{"formula": "elementary step Mo(CO)5* + * → Mo(CO)4* + CO* on Mo(321)", "xc": "harmonic transition-state theory on r²SCAN+rVV10//rev-vdW-DF2", "remark": "the same calculation in rev-vdW-DF2 missed its lab check on barriers; the barrier may be too low, as DFT didn't follow the whole path", "log10 of the forward rate constant in s⁻¹ (200 °C)": 11.9, "log10 of the forward rate constant in s⁻¹ (300 °C)": 12.1, "log10 of the forward rate constant in s⁻¹ (400 °C)": 12.2, "log10 of the backward rate constant in s⁻¹ (300 °C, per site at unit coverages)": 0.3}
{"formula": "clean α-Al2O3(0001)", "case": "reaction Al* + 3 HCl(g) + 2 PMe3(g) → Al vacancy holding 3 H + AlCl3(PMe3)2(g) at a top Al atom (originally bonded to 3 O), 1.37 nm² slab cell", "xc": "HSE06-D3(BJ)//r²SCAN+rVV10", "remark": "not checked against measurements", "overall reaction energy per atom removed [eV]": -3.83}
{"formula": "amorphous In-Ga-Zn oxide (In:Ga:Zn = 4:2:3)", "case": "O atom (bonded to 2 In and 1 Ga at 1.87 to 2.09 Å), defect-free, quenched sample 4", "xc": "LAK on r²SCAN geometries", "remark": "such values missed their lab check; a learned potential made the glass", "quadrupole coupling C_Q of ¹⁷O [MHz]": 4.50}
{"formula": "gas-phase dissociative electron attachment e⁻ + SeH(OiPr) → SeH + OiPr⁻", "xc": "ωB97M-V//ωB97X-D3(BJ)", "remark": "not checked against measurements", "thermochemical threshold energy at 0 K [eV]": 0.43}
{"formula": "α-cristobalite-type SiO2(101) with 4.9 CH3/nm² attached to surface silicon atoms", "case": "C atom (in CO2; bonded to 2 O, and to C of the surface) of reacted CO2 (turned into C2H3O2 (with CH3 from the slab, on Si)), 0.61 nm⁻² coverage", "xc": "r²SCAN ΔSCF on r²SCAN+rVV10 geometries", "remark": "its lab check passed, but had no case like this; other products may be lower; less sure, as electrons probably drifted into a level that the hole pulls down", "core-level C 1s binding energy (from the vacuum level of the adsorbate-free surface, calibrated to one measured line) [eV]": 294.09}
{"formula": "Sn in place of one Ta atom 1.2 Å below the Si-terminated TaSi2(10-12) surface", "case": "Sn relaxes off the site", "xc": "rev-vdW-DF2", "height of Sn above the clean surface's top atoms [Å]": 0.03, "displacement of Sn from the lattice site [Å]": 1.34, "distance from Sn to the nearest Si [Å]": 2.83, "distance from Sn to the nearest Ta [Å]": 3.23, "Bader charge of Sn [e]": 0.29, "largest displacement of a host atom [Å]": 0.93}
{"formula": "one H sitting in an O vacancy of amorphous In-Ga oxide having In:Ga = 1:5", "case": "avg. over sites", "xc": "DFT-r2SCAN", "remark": "a learned potential made the glass; not checked against measurements", "reaction energy per H of filling the vacancy from H2 gas (negative if favourable) (charge 0 when empty and +1 when filled, Fermi level at the conduction band minimum) [eV]": -0.29, "reaction energy per H of filling the vacancy from H2 gas (negative if favourable) (charge +2 when empty and +1 when filled, Fermi level at the conduction band minimum) [eV]": -0.74}
{"formula": "gas-phase dissociative electron attachment e⁻ + SiMe(OEt)3 → Si(OEt)3⁻ + CH3", "xc": "B2GP-PLYP-D3(BJ)//ωB97X-D3(BJ)", "remark": "not checked against measurements", "thermochemical threshold energy at 0 K [eV]": 2.70}